{"compound": "rhombohedral W3Nb3Co7", "space_group": "R3m, No. 160", "system": "using the W3Mo3Co7 cell parameters", "method": "DFT (PBEsol)", "density of states within about 0.4 eV of the Fermi level [states/eV per atom]": 1.138}
{"compound": "trigonal Hf2Se3Te", "space_group": "P-3m1, No. 164", "system": "P-3m1 configuration, 25% heteroatomic pairs", "method": "r2SCAN+rVV10", "density of states within about 0.4 eV of the Fermi level [states/eV per atom]": 0.141}
{"compound": "Ta3Nb3C2N4", "space_group": "Cm", "system": "+2% biaxial strain in the (001) plane, other dimensions held", "method": "r2SCAN meta-GGA", "density of states within about 0.4 eV of the Fermi level [states/eV per atom]": 0.336}
{"compound": "NbMo3S7Se", "space_group": "Pm", "system": "+1.5% biaxial strain in the (001) plane", "method": "r2SCAN+D3(BJ)", "density of states within about 0.4 eV of the Fermi level [states/eV per atom]": 0.267, "energy relative to the unstrained cell [meV/atom]": 6.457, "mean in-plane stress, positive in tension [GPa]": 3.863}
{"compound": "monoclinic ZrTi3Si4", "space_group": "Cc, No. 9", "method": "AM05", "density of states within about 0.4 eV of the Fermi level [states/eV per atom]": 0.405}
{"compound": "trigonal W3NbS7Se", "space_group": "P3m1, No. 156", "system": "(0001) plane strained biaxially by +2%", "method": "optB88-vdW", "remark": "doubtful", "density of states within about 0.4 eV of the Fermi level [states/eV per atom]": 0.197}
{"compound": "trigonal WMo2ReS8", "space_group": "P3m1, No. 156", "system": "+2.25% biaxial (0001) strain at constant perpendicular cell length", "method": "PBE+D3(BJ)", "remark": "doubtful", "density of states within about 0.4 eV of the Fermi level [states/eV per atom]": 0.268, "spin polarisation near the Fermi level [%]": 17.61}
{"compound": "monoclinic Si5GeP8", "space_group": "Pm, No. 6", "system": "(010) plane strained biaxially by -1.5%", "method": "r2SCAN meta-GGA", "density of states within about 0.4 eV of the Fermi level [states/eV per atom]": 0.090}